DFT results

According to LDA, a neutral Ca vacancy defect in tetracalcium trialuminate in I$\bar{4}$3m, #217 (calculated in a cell of 46 atoms) has a net spin moment of the cell of 2 μB and a largest spin moment on one atom of 0.667 μB.
According to revPBE, a neutral H interstitial in yttrium niobate in P2/c, #13 (calculated in a cell of 24 atoms) has a net spin moment of the cell of 1 μB and a largest spin moment on one atom of 0.247 μB.
According to SCAN, a neutral P vacancy (site 3 of 8) in In3GaP4 in P3m1 (48-atom cell) (remark: doubtful: the moment doesn't fit the electron count, so bands are partly filled on this k-mesh) has a net spin moment of the cell of 0.778 μB and a largest spin moment on one atom of 0.105 μB.
According to PBE, a Nb-on-Zr substitution (site 1 of 3) in ZrSiC$_{2}$ in P3m1, #156 (x_Nb = 16.7%) (remark: doubtful: the moment doesn't fit the electron count, so bands are partly filled on this k-mesh) has a net spin moment of the cell of 0.594 μB and a largest spin moment on one atom of 0.121 μB.
According to vdW-DF-C09, a Sn-on-P substitution (site 4 of 6) in In$_{3}$GaAl$_{2}$P$_{6}$ in P3m1, #156 (x_Sn = 4.17%) (remark: doubtful: the moment doesn't fit the electron count, so bands are partly filled on this k-mesh) has a net spin moment of the cell of 0.555 μB and a largest spin moment on one atom of 0.193 μB.
According to r2SCANh, a Sb-on-Se substitution in Cd$_{2}$SeTe in R3m, #160 (site fraction 1/7) has a net spin moment of the cell of 1 μB and a largest spin moment on one atom of 0.229 μB.
At the PBE0 level, a neutral native Sb interstitial in sodium antimonide in Cmcm, #63 (biaxial ε$_{∥}$ = -1.2% on (11$\bar{2}$0), 32 atoms/cell) (remark: doubtful) shows a net spin moment of the cell of 1 μB.
According to PBEsol, a Cd-on-Ga substitution in ScIn$_{2}$GaN$_{4}$ in P3m1, #156 (site fraction 1/4) (remark: doubtful: the moment doesn't fit the electron count, so bands are partly filled on this k-mesh) has a net spin moment of the cell of 0.750 μB and a largest spin moment on one atom of 0.127 μB.
According to revPBE, a P-on-S substitution in Mg$_{2}$SSe in I$\bar{4}$m2, #119 (site fraction 1/8) (remark: doubtful) has a net spin moment of the cell of 0.333 μB and a largest spin moment on one atom of 0.197 μB.
According to PBE+D3(BJ), a neutral Ga vacancy defect (4-fold site) in Ga$_{2}$CS in R3m, #160 (calculated in a cell of 28 atoms) (remark: doubtful: the moment doesn't fit the electron count, so bands are partly filled on this k-mesh) has a net spin moment of the cell of 0.806 μB and a largest spin moment on one atom of 0.810 μB.
At the PBEsol level, a neutral Zn vacancy in ZnO in I4/mmm (under -0.8% of biaxial strain in the (001) plane, 32-atom cell) (remark: doubtful: the moment doesn't fit the electron count, so bands are partly filled on this k-mesh) shows a net spin moment of the cell of 1.732 μB and a largest spin moment on one atom of 0.101 μB.
According to PBEsol, a Pt-on-Co substitution in Ba$_{2}$CoO$_{4}$ in Pnma, #62 (site fraction 1/4) (remark: not the ground state) has a net spin moment of the cell of 15 μB and a largest spin moment on one atom of 2.733 μB.